{"formula": "tetragonal iridium dioxide (IrO₂)", "sg": "P4₂/mnm, #136", "case": "argon interstitial migration, at the highest saddle for diffusion along [001], Ar next to 8 O and 4 Ir", "xc": "DFT-r2SCAN", "lower local-mode energy ħω_⊥ of argon transverse to the path (frozen host) [meV]": 48, "upper local-mode energy ħω_⊥ of argon transverse to the path (frozen host) [meV]": 48}
{"formula": "tetragonal TiAlN₂", "sg": "I4₁/amd, #141", "case": "Ar bound to the Al vacancy, Ar next to 6 N and 3 Ti and 5 Al, one Ti atom moved from its own site to a site of Al", "xc": "DFT-r2SCAN", "ħω_min of the three Ar normal modes (frozen host) [meV]": 37, "second-lowest of the three local vibrational mode energies of Ar (host atoms fixed) [meV]": 40, "vibrational quantum hν of Ar in a rigid host (stiffest of three modes) [meV]": 44}
{"formula": "cubic hafnium mononitride (HfN)", "sg": "Fm3̄m, #225", "case": "Ar bound to the Hf vacancy, Ar next to 6 N and 12 Hf", "xc": "DFT-r2SCAN", "ħω_min of the three Ar normal modes (frozen host) [meV]": 37, "second-lowest of the three local vibrational mode energies of Ar (host atoms fixed) [meV]": 37, "vibrational quantum hν of Ar in a rigid host (stiffest of three modes) [meV]": 37}